Calculated properties

Within HSE06 hybrid DFT, an YPt₃As(100) slab in I4mm (8.0 Å film) is found to have a N(E) within ~0.2 eV of E_F of 0.452 states/eV per atom.
Within DFT (PBEsol), Pb₂CdSeTe₂ in Imm2 is found to have a N(E) within ~0.2 eV of E_F of 0.115 states/eV per atom.
Within DFT (PBEsol), the (11-20) surface of AuCu3Sn2Bi2 in P3m1 (8.6 Å film) is found to have a N(E) within ~0.2 eV of E_F of 0.451 states/eV per atom.
a V₈Mo₃(100) slab in C2/m (10.7 Å film) was studied in DFT (PBEsol), where its N(E) within ~0.2 eV of E_F equals 1.269 states/eV per atom.
The (100) surface of AlSnS2 in I4/mcm (15.6 Å film) was studied in r2SCAN meta-GGA, where its N(E) within ~0.2 eV of E_F equals 0.145 states/eV per atom.
a RuFeRhGa(110) slab in F4̄3m (6.3 Å film) was studied in WC, where its N(E) within ~0.2 eV of E_F equals 1.043 states/eV per atom, its spin polarization ratio near the Fermi energy equals 9.04 % and its maximum atom-resolved spin moment equals 3.077 μ_B.
a NbPtSi(110) slab in Pnma (4.9 Å film) was studied in DFT (PBEsol), where its N(E) within ~0.2 eV of E_F equals 0.609 states/eV per atom.
The (101) surface of Nb5S4 in I4/m (6.2 Å film) was studied in AM05, where its N(E) within ~0.2 eV of E_F equals 0.591 states/eV per atom.
MoFe2Pt3 in P4/mmm was studied in PBEsol+SOC, where its N(E) within ~0.2 eV of E_F equals 0.697 states/eV per atom, its maximum atom-resolved spin moment equals 2.863 μ_B and its maximum absolute local orbital moment equals 0.073 μ_B.
MgYScAl in F4̄3m was studied in r²SCAN+rVV10, where its N(E) within ~0.2 eV of E_F equals 0.587 states/eV per atom and its average electron speed at the Fermi level equals 3.631 10⁵ m/s.
Within r2SCAN meta-GGA, a Fe₃Si₄(010) slab in C2/m (9.0 Å film) is found to have a N(E) within ~0.2 eV of E_F of 0.504 states/eV per atom, a spin polarization ratio near the Fermi energy of -26.34 % and a maximum atom-resolved spin moment of 2.497 μ_B.
an Au₂SnSb₂(101̄1) slab in R3̄m (10.6 Å film) was studied in HSE06 hybrid DFT, where its N(E) within ~0.2 eV of E_F equals 0.366 states/eV per atom.
The (11-20) surface of Co3Zn in R-3m (7.5 Å film) was studied in HISS (remark: doubtful: the cells may be in different spin or electronic states, so their differences needn't come from the stated change), where its N(E) within ~0.2 eV of E_F equals 0.185 states/eV per atom, its spin polarization ratio near the Fermi energy equals 37.69 % and its maximum atom-resolved spin moment equals 2.269 μ_B.
In₄AlN₂As₃ in R3m was studied in HSE06 hybrid DFT, where its N(E) within ~0.2 eV of E_F equals 0.094 states/eV per atom.
a MgSc₂Co(110) slab in P4/mmm (6.6 Å film) was studied in HISS (remark: doubtful), where its N(E) within ~0.2 eV of E_F equals 0.432 states/eV per atom.
a Sc₃Rh₂Ag(110) slab in P4/mmm (6.8 Å film) was studied in DFT (PBEsol), where its N(E) within ~0.2 eV of E_F equals 0.681 states/eV per atom.
Within DFT (PBEsol), a FePt₃Ni₃(112̄0) slab in R3m (4.0 Å film) is found to have a N(E) within ~0.2 eV of E_F of 1.455 states/eV per atom, a spin polarization ratio near the Fermi energy of -61.46 % and a maximum atom-resolved spin moment of 2.994 μ_B.
an Y₄InSnC₂(112̄0) slab in P6̄m2 (5.4 Å film) was studied in r2SCAN meta-GGA, where its N(E) within ~0.2 eV of E_F equals 0.304 states/eV per atom.
Within GAM, an Au₅Cu₂(110) slab in C2/c (8.9 Å film) (remark: doubtful) is found to have a N(E) within ~0.2 eV of E_F of 0.239 states/eV per atom.
Within optB86b-vdW, the (110) surface of NbNiSn in F-43m (12.6 Å film) is found to have a N(E) within ~0.2 eV of E_F of 0.708 states/eV per atom.
The (100) surface of Au3AgSn2 in Cmcm (12.0 Å film) was studied in DFT (PBEsol), where its N(E) within ~0.2 eV of E_F equals 0.316 states/eV per atom.
Zr₂In in P6₃/mmc was studied in HSE06 hybrid DFT, where its N(E) within ~0.2 eV of E_F equals 0.796 states/eV per atom.
Within DFT-LDA, a Zr₃C(112̄0) slab in R3̄m (8.1 Å film) is found to have a N(E) within ~0.2 eV of E_F of 1.165 states/eV per atom.
Within MS-PBEl, Sc₂HfGa in P4/mmm is found to have a N(E) within ~0.2 eV of E_F of 0.910 states/eV per atom.
Within DFT (PBEsol), a CoPtCu₂(100) slab in I4/mmm (5.5 Å film) is found to have a N(E) within ~0.2 eV of E_F of 1.278 states/eV per atom, a spin polarization ratio near the Fermi energy of -73.32 % and a maximum atom-resolved spin moment of 1.828 μ_B.
A (10-10) film of CrRh2 (about 12 Å thick, with Pd for the outermost Rh) was studied in DFT (PBEsol), where its N(E) within ~0.2 eV of E_F equals 1.231 states/eV per atom, its spin polarization ratio near the Fermi energy equals 8.87 % and its maximum atom-resolved spin moment equals 2.304 μ_B.
Within optB88-vdW, Pd in Fm-3m is found to have a N(E) within ~0.2 eV of E_F of 2.331 states/eV per atom and an average electron speed at the Fermi level of 2.755 10⁵ m/s.
Nb₃N₂ in R3̄c was studied in TM, where its N(E) within ~0.2 eV of E_F equals 0.510 states/eV per atom.
The (010) surface of W2MoVO8 in Cmm2 (10.2 Å film) was studied in DFT (PBEsol), where its N(E) within ~0.2 eV of E_F equals 0.404 states/eV per atom, its spin polarization ratio near the Fermi energy equals 6.80 % and its maximum atom-resolved spin moment equals 0.649 μ_B.
Within r²SCAN+SOC, a V₅Ru₂(100) slab in C2/m (13.9 Å film) is found to have a N(E) within ~0.2 eV of E_F of 0.871 states/eV per atom.
a CoSn₄(110) slab in I4₁/acd (8.7 Å film) was studied in DFT (PBEsol), where its N(E) within ~0.2 eV of E_F equals 0.484 states/eV per atom.
Within DFT-LDA, K2NiF4-type Sr₂CrO₄ is found to have a N(E) within ~0.2 eV of E_F of 0.392 states/eV per atom, a spin polarization ratio near the Fermi energy of 86.51 % and a maximum atom-resolved spin moment of 1.597 μ_B.